Calculated properties

Q: What does HLE16 give for the (010) surface of MgCu2In2S5 (Cm) (7.9 Å film)?
A: The calculated direct gap Eg,dir is 1.302 eV.

Q: What does HSEsol give for a (001)-oriented slab of sodium metathioantimonite (thickness ~11 Å, Ag replacing the outermost Na atoms)?
A: The calculated direct gap Eg,dir is 0.798 eV.